Computed values

According to r2SCAN, the (11-20) surface of Li3CuCl4 (R3m) (5.7 Å film) has an E_vac − E_VBM of 5.3 eV. According to PBEsol, the (1 0 0) surface of YSc4N5 (I4/m) (film thickness 7.2 Å) has an E_vac − E_VBM of 3.5 eV. At the LDA level, the (110) surface of MgSnSb2 (I-42d) (9.2 Å film) shows an E_vac − E_VBM of 5.0 eV. According to PBEsol, the (11-20) surface of CsScGeBr6 (P312) (7.0 Å film) has an E_vac − E_VBM of 6.5 eV. At the HSE06 level, the (11-20) surface of AlB3As4 (R3m) (film thickness 3.5 Å) (remark: doubtful: this k-mesh is coarse for a metal) shows an E_vac − E_VBM of 6.0 eV. Experiment gives ZnSe (phase not stated) an ionisation energy of 6.82 eV (photothreshold). At the HSEsol level, the (1 0 0) surface of ZnSe (P4_2/mnm) (film thickness 10.3 Å) shows an E_vac − E_VBM of 6.4 eV. At the r2SCAN level, the (11-20) surface of Ce2N2Se (P-3m1) (5.8 Å film) shows an E_vac − E_VBM of 4.3 eV. According to HSE06, the (11-20) surface of BiSF (P6_3mc) (film thickness 8.1 Å) has an E_vac − E_VBM of 6.1 eV.